Relaxed structures from a DFT study of Al on Si's site next to N on O's site in SiO2 (P3221)

They can include metastable forms and reference structures, such as a clean host or a free molecule. Learned potentials proposed many of the starting structures, and made any amorphous part.

A periodic cell (AlNO95Si47, charge +1, net moment 1 μB), relaxed in r2SCAN:
144
Lattice="-12.2978 4.2601 0 -2.4596 -12.7802 0 7.3787 4.2601 10.8319" pbc="T T T"
Si -10.892 -1.982 0.047
Si -8.421 -6.312 0.059
Si -3.573 -6.248 0.072
O -4.709 -10.064 0.467
O -2.179 -10.279 0.613
O -6.902 -6.122 0.564
O -2.055 -6.1 0.594
O -11.566 -5.941 0.62
O -9.399 -1.797 0.608
O -4.534 -1.759 0.581
O -7.037 2.403 0.613
O -11.953 2.514 0.623
O -2.093 -2.603 1.077
O -9.509 1.738 1.143
O -6.967 -2.503 1.209
O -4.579 1.773 1.181
O -4.49 -6.707 1.312
O -11.876 -2.344 1.264
O -9.26 -6.781 1.355
Si -3.627 -10.467 1.552
Si -3.509 -2.211 1.742
Si -1.071 -6.433 1.84
Si -8.439 -2.27 1.827
Si -10.952 2.028 1.798
Si -6.046 1.999 1.818
Si -10.779 -6.523 1.877
Si -5.996 -6.491 1.86
O -1.465 0.866 2.212
O -11.386 -7.9 2.471
O -1.462 -7.836 2.524
O -9 -3.632 2.478
O 0.785 -3.575 2.492
O -4.078 -3.499 2.521
O -6.52 0.633 2.529
O -6.508 -7.844 2.575
O -3.463 -9.468 2.773
O -3.305 -0.971 2.756
O -6.003 -5.273 2.922
O -1.154 -5.262 2.944
O 1.458 -1.1 2.941
O -6.003 3.183 2.913
O -8.406 -1.138 2.976
O -10.819 -5.434 3.071
Si -2.399 0.19 3.397
Si -7.548 -8.487 3.639
Si -2.521 -8.435 3.577
Si -5.053 -4.169 3.617
Si -0.182 -4.174 3.638
Si -7.508 0.017 3.647
Si -9.887 4.271 3.619
Si -9.934 -4.229 3.659
O -3.496 -7.284 4.118
O -3.393 1.256 4.102
O -8.507 -7.344 4.25
O -8.483 1.151 4.245
O 1.444 1.16 4.213
O -10.917 -3.094 4.251
O -5.985 -3.042 4.295
O -1.097 -3.026 4.318
O -1.465 -0.437 4.562
O -1.765 -9.174 4.792
O 0.718 -4.863 4.786
O -8.998 -4.805 4.847
O -4.15 -4.833 4.781
O -9.014 3.627 4.832
O -6.622 -0.573 4.87
O -4.269 3.597 4.854
Si -3.597 -6.239 5.339
Si -8.548 -6.241 5.432
Si 1.263 -6.241 5.416
Si -1.099 -1.792 5.359
Si -3.668 2.201 5.395
Si 1.257 2.222 5.412
Si -6.124 -1.973 5.489
Si -8.568 2.206 5.465
O -7.071 -6.074 6.049
O -2.139 -6.037 5.983
O -9.579 -1.723 6.063
O 0.337 -1.604 6.055
O -2.262 2.471 6.134
O 2.675 2.488 6.127
O -4.707 -1.725 6.233
O -7.147 2.3 6.224
O -4.586 -6.868 6.444
O -4.679 1.522 6.489
O 0.207 1.645 6.508
O 0.286 -6.765 6.595
O 2.686 -2.583 6.578
O -7.148 -2.511 6.607
O -2.15 -2.092 6.569
O -7.117 6.035 6.571
Si -6.016 -6.618 7.135
Si -1.2 -6.556 7.187
Si -8.617 -2.296 7.217
Si -3.586 -2.275 7.233
Si 1.249 -2.252 7.222
Si -1.209 1.923 7.222
Si 3.724 1.961 7.234
Si -6.052 1.823 7.302
O -3.82 -3.789 7.722
O -1.721 -7.95 7.811
O 3.158 -7.942 7.834
O 0.591 -3.614 7.782
O -4.062 4.779 7.784
O -1.787 0.537 7.873
O 3.245 0.55 7.858
O -6.52 0.483 8.164
O -5.846 -5.498 8.281
O -1.225 -5.424 8.344
O 3.714 -5.442 8.41
O 1.393 -1.211 8.449
O -5.868 2.991 8.399
O -1.054 2.995 8.414
O 3.789 3.046 8.43
O -3.667 -1.262 8.648
Si -4.866 -4.37 8.858
Si 2.275 -8.581 9.029
Si -0.3 -4.265 8.963
Si -4.961 4.193 8.983
Si -0.139 4.186 9.009
Si 4.598 -4.339 9.142
Si -2.566 -0.043 9.146
Si 2.332 -0.046 9.051
O -5.692 -3.087 9.317
O -5.885 5.356 9.608
O 1.345 -7.435 9.682
O -1.188 -3.126 9.686
O 1.392 1.097 9.684
O -1.096 5.304 9.659
O 3.735 -3.164 9.776
O -3.563 1.031 9.814
Al -5.013 -1.692 10.001
O -4.023 -4.95 10.107
O 0.645 -4.908 10.092
O -3.987 3.618 10.138
O 5.729 3.592 10.148
O -1.578 -0.656 10.245
O 3.295 -0.628 10.22
O 0.831 3.611 10.166
N -6.744 -0.956 10.419
Si 1.212 -6.249 10.755
Si 1.367 2.242 10.827
Si 6.294 2.213 10.773
Si -1.118 6.446 10.8

A periodic cell (AlNO95Si47, net moment 2 μB), relaxed in r2SCAN:
144
Lattice="-12.2978 4.2601 0 -2.4596 -12.7802 0 7.3787 4.2601 10.8319" pbc="T T T"
Si -8.48 -6.26 0.023
Si -10.999 -2.033 0
O -6.99 -6.016 0.595
O -2.15 -6.025 0.603
O -9.543 -1.776 0.646
O -4.619 -1.772 0.636
O -12.009 2.518 0.642
O -7.086 2.491 0.617
O -4.673 -10.247 0.678
O -11.74 -5.907 0.651
N -2.19 -10.917 1.135
O -9.543 1.761 1.143
O -4.572 -6.759 1.205
O -11.997 -2.533 1.167
O -7.077 -2.488 1.168
O -2.163 -2.505 1.167
O -4.638 1.753 1.154
O -9.373 -6.782 1.265
Si -10.868 -6.51 1.832
Si -6.048 -6.519 1.81
Si -1.165 -6.532 1.779
Si -8.537 -2.26 1.814
Si -3.628 -2.286 1.804
Si -10.995 2.01 1.793
Si -6.099 2.003 1.795
Si -3.77 -10.746 1.898
O -11.48 -7.901 2.407
O -6.588 -7.904 2.439
O -1.7 -7.91 2.437
O 0.783 -3.629 2.444
O -6.61 0.62 2.44
O -4.145 -3.667 2.452
O -9.039 -3.647 2.463
O -1.746 0.616 2.48
O -1.091 -5.406 2.941
O 1.373 -1.107 2.935
O -3.583 -9.643 3.038
O -6.02 -5.407 2.985
O -3.58 -1.177 2.984
O -8.475 -1.139 2.979
O -6.02 3.128 2.951
O -10.828 -5.473 3.079
Si -7.538 -8.514 3.599
Si -2.612 -8.483 3.635
Si -5.088 -4.259 3.627
Si -0.154 -4.268 3.596
Si -7.536 0.008 3.615
Si -9.971 4.291 3.569
Si -9.936 -4.267 3.657
Si -2.669 -0.037 3.653
O -8.468 -7.369 4.248
O -3.55 -7.336 4.244
O -1.088 -3.124 4.246
O -8.467 1.164 4.248
O 1.382 1.198 4.175
O -10.899 -3.133 4.279
O -6.014 -3.101 4.259
O -3.599 1.114 4.281
O -1.684 -9.115 4.794
O -4.164 -4.863 4.809
O 0.779 -4.89 4.758
O -8.972 -4.839 4.823
O -6.585 -0.599 4.772
O -1.691 -0.63 4.784
O -4.142 3.631 4.757
O -9.083 3.672 4.765
Si -8.509 -6.261 5.425
Si 1.316 -6.257 5.424
Si -3.616 -6.242 5.434
Si -6.069 -1.981 5.428
Si -1.143 -2.012 5.417
Si -8.538 2.295 5.401
Si -3.645 2.255 5.432
Si 1.301 2.261 5.396
O -2.146 -6.006 6.049
O 0.319 -1.751 6.042
O -7.075 2.58 6.016
O -7.04 -6.079 6.055
O -4.602 -1.757 6.066
O -9.531 -1.733 6.073
O -2.178 2.471 6.063
O 2.751 2.48 6.059
O 0.284 1.717 6.529
O -4.587 -6.809 6.592
O 0.31 -6.753 6.589
O -7.074 -2.46 6.595
O -2.133 -2.509 6.588
O 2.775 -2.475 6.578
O -4.648 1.777 6.6
O -7.071 6.027 6.578
Si -6.053 -6.583 7.227
Si -1.153 -6.514 7.219
Si -3.602 -2.302 7.22
Si -8.531 -2.233 7.244
Si 1.314 -2.245 7.219
Si -6.122 2.031 7.202
Si -1.159 1.961 7.213
Si 3.767 1.997 7.221
O -4.096 -3.726 7.786
O -6.716 0.653 7.774
O -1.68 -7.9 7.854
O -9.049 -3.632 7.863
O 0.778 -3.629 7.851
O -1.679 0.578 7.863
O 3.256 0.619 7.882
O -4.132 4.814 7.858
O -5.989 -5.473 8.388
O -1.094 -5.395 8.383
O 3.795 -5.388 8.422
O -3.534 -1.207 8.417
O 1.372 -1.129 8.385
O -6.053 3.116 8.398
O -1.06 3.083 8.373
O 3.828 3.129 8.374
Si 2.311 -8.513 9.017
Si -5.063 -4.283 8.971
Si -0.163 -4.242 9.013
Si -2.601 -0.042 9.044
Si 2.299 0.017 9.039
Si -7.593 0.076 9.012
Si -5.083 4.236 9.031
Si -0.154 4.252 9.015
O -5.972 -3.104 9.517
O 3.73 -3.033 9.607
O 1.348 1.17 9.646
O -1.109 5.384 9.649
O 1.374 -7.366 9.66
O -1.091 -3.103 9.669
O -3.541 1.113 9.664
O -5.999 5.406 9.662
O -4.129 -4.881 10.156
O 0.767 -4.863 10.182
O -1.656 -0.624 10.219
O 3.206 -0.567 10.244
O -6.622 -0.405 10.183
O -4.158 3.609 10.197
O 5.684 3.646 10.198
O 0.784 3.662 10.194
Al -5.823 -1.839 10.649
Si 1.261 -6.252 10.814
Si 3.747 -1.973 10.827
Si 1.295 2.271 10.828
Si 6.214 2.259 10.828
Si -1.167 6.518 10.802

A periodic cell (AlNO95Si47, charge -1, net moment 1 μB), relaxed in r2SCAN:
144
Lattice="-12.2978 4.2601 0 -2.4596 -12.7802 0 7.3787 4.2601 10.8319" pbc="T T T"
Si -6.059 -10.51 0.01
Si -8.494 -6.269 0.026
Si -6.086 -1.988 0.001
Si -1.166 -1.993 0.016
O -7.002 -6.018 0.598
O -2.156 -6.018 0.612
O -11.755 -5.916 0.592
O -9.551 -1.771 0.644
O -7.082 2.511 0.621
O -4.614 -10.28 0.663
O -4.628 -1.767 0.652
O -12.005 2.494 0.653
O -4.58 -6.764 1.189
O -12.001 -2.525 1.17
O -7.086 -2.496 1.163
O -2.171 -2.486 1.186
O -9.535 1.765 1.15
O -4.627 1.772 1.157
N -2.048 -11.136 1.347
O -9.392 -6.776 1.265
Si -3.619 -10.821 1.841
Si -10.913 -6.503 1.792
Si -6.052 -6.531 1.8
Si -1.172 -6.54 1.784
Si -8.545 -2.26 1.809
Si -3.638 -2.281 1.823
Si -10.988 2.007 1.806
Si -6.087 2.011 1.789
O -11.477 -7.896 2.412
O -6.597 -7.911 2.432
O -1.706 -7.909 2.444
O -4.151 -3.681 2.441
O -11.499 0.612 2.442
O -6.61 0.624 2.426
O -1.853 0.618 2.44
O -9.045 -3.645 2.458
O -1.091 -5.408 2.943
O -3.58 -9.686 3.016
O -10.86 -5.457 3.044
O -6.021 -5.423 2.98
O -3.616 -1.203 3.027
O -8.475 -1.135 2.968
O 1.385 -1.143 2.971
O -6.02 3.121 2.963
Si -7.532 -8.522 3.602
Si -2.628 -8.535 3.613
Si -9.957 -4.275 3.637
Si -5.084 -4.278 3.621
Si -0.15 -4.271 3.591
Si -7.529 0.008 3.603
Si -2.693 -0.027 3.64
Si -9.982 4.298 3.559
O -1.078 -3.118 4.231
O -8.454 -7.377 4.26
O -3.556 -7.378 4.251
O -10.9 -3.129 4.271
O -6.011 -3.124 4.257
O -3.636 1.085 4.327
O -8.456 1.155 4.251
O 1.39 1.16 4.253
O -9.055 3.674 4.738
O -1.678 -9.123 4.786
O -8.994 -4.853 4.803
O -4.155 -4.892 4.793
O 0.773 -4.892 4.765
O -6.578 -0.615 4.75
O -1.699 -0.626 4.769
O -4.129 3.628 4.756
Si -8.511 -6.259 5.425
Si -3.62 -6.275 5.427
Si 1.313 -6.262 5.423
Si -6.072 -1.995 5.417
Si -1.156 -2.005 5.402
Si -8.533 2.303 5.389
Si -3.642 2.252 5.442
Si 1.307 2.268 5.416
O -7.073 2.579 6.018
O -7.048 -6.051 6.063
O -2.157 -6.024 6.059
O -4.612 -1.768 6.061
O 0.298 -1.751 6.05
O -9.539 -1.736 6.078
O -2.171 2.469 6.066
O 2.758 2.515 6.079
O -4.605 -6.813 6.589
O 0.304 -6.767 6.581
O -7.087 -2.474 6.573
O -2.15 -2.53 6.558
O 2.765 -2.46 6.559
O -4.64 1.815 6.631
O 0.299 1.757 6.575
O -7.07 6.033 6.583
Si -6.061 -6.56 7.238
Si -1.152 -6.519 7.224
Si -3.608 -2.304 7.215
Si -8.53 -2.23 7.249
Si 1.31 -2.241 7.213
Si -6.127 2.037 7.213
Si -1.158 1.98 7.228
Si 3.771 2.01 7.23
O -4.109 -3.712 7.809
O -6.708 0.655 7.772
O -1.676 -7.901 7.868
O 3.243 -7.888 7.867
O 0.789 -3.625 7.859
O -1.663 0.597 7.883
O 3.256 0.626 7.88
O -4.157 4.84 7.865
O -5.986 -5.457 8.398
O -1.072 -5.397 8.382
O 3.81 -5.379 8.412
O -3.513 -1.188 8.381
O 1.372 -1.121 8.378
O -6.076 3.131 8.405
O -1.086 3.111 8.384
O 3.841 3.126 8.396
Si 2.316 -8.505 9.035
Si -0.137 -4.252 9.028
Si -5.093 -4.241 9.001
Si -2.601 -0.039 9.044
Si 2.302 0.018 9.037
Si -7.556 0.061 9.032
Si -5.1 4.247 9.039
Si -0.161 4.266 9.027
O -6.015 -3.081 9.533
O 3.75 -3.031 9.593
O 1.356 1.174 9.649
O 1.369 -7.369 9.674
O -1.08 -3.119 9.68
O -3.538 1.119 9.663
O -6.018 5.405 9.686
O -1.101 5.41 9.656
O -4.142 -4.86 10.171
O 0.8 -4.868 10.188
O -1.654 -0.631 10.212
O 3.207 -0.573 10.238
O -6.598 -0.407 10.192
O -4.165 3.61 10.191
O 5.697 3.649 10.204
O 0.771 3.66 10.203
Si 3.751 -1.984 10.818
Al -5.977 -1.902 10.808
Si -3.629 2.228 10.83
Si -1.168 6.545 10.811
